{"formula": "a-Zr₀.₉Sr₀.₁O₁.₉/1L-MoTe₂ insulator-semiconductor interface", "xc": "dielectric-dependent PBE0", "remark": "a learned potential made the glass; this method failed its lab check", "calculated insulator gap [eV]": 5.574}
{"formula": "a-Ta₀.₈Al₀.₂O₂.₃/4H-SiC insulator-semiconductor interface", "xc": "dielectric-dependent PBE0", "remark": "a learned potential made the glass", "calculated insulator gap [eV]": 5.669}
{"formula": "a-Al₀.₈Ga₀.₂O₁.₂₉N₀.₁₄/gallium nitride insulator-semiconductor interface", "xc": "dielectric-dependent PBE0", "remark": "a learned potential made the glass", "calculated insulator gap [eV]": 6.119}
{"formula": "a-B₀.₆Ge₀.₄O₁.₇/gallium nitride insulator-semiconductor interface", "xc": "dielectric-dependent PBE0", "remark": "a learned potential made the glass", "calculated insulator gap [eV]": 8.541}
{"formula": "amorphous Zr0.8Si0.2O2 on monolayer WS2", "xc": "dielectric-dependent PBE0", "remark": "a learned potential made the glass; this method failed its lab check", "calculated insulator gap [eV]": 6.101}
{"formula": "a-B₀.₆Sc₀.₄O₁.₅/gallium nitride insulator-semiconductor interface", "xc": "dielectric-dependent PBE0", "remark": "a learned potential made the glass", "calculated insulator gap [eV]": 7.757}
{"formula": "amorphous Al2O3 on InAs", "xc": "dielectric-dependent PBE0", "remark": "a learned potential made the glass; this method failed its lab check", "calculated insulator gap [eV]": 7.250}
{"formula": "a-Pr₀.₇Zr₀.₃ON₀.₄₃/gallium nitride insulator-semiconductor interface", "xc": "dielectric-dependent PBE0", "remark": "a learned potential made the glass; 4f levels left out", "calculated insulator gap [eV]": 3.494}